When AgPdCrO4 in P4122 is calculated with r2SCAN+U, the volumetric mass density is 6.58 g cm⁻³ and the formation energy with respect to competing phases is 46 meV per atom. When Ba16CuZn3Ga4N16 in Pmmm is calculated with DFT (r2SCAN), the principal component of the electric field gradient at the gallium nucleus is -21.10 10²¹ V/m², the asymmetry parameter of the electric field gradient at the gallium site is 0.57, the ⁶⁹Ga nuclear quadrupole resonance frequency is 45.93 MHz and the ⁶⁹Ga quadrupole coupling constant is 87.23 MHz. When Ni₄SiP₇ in R3 is calculated with DFT (r2SCAN), the rigidity modulus is 74 GPa and the modulus of elasticity is 191 GPa. We ran hybrid DFT (HSE06) on SOF₂ in Pmn2₁ and found that its calculated minimum direct energy gap is 7.13 eV.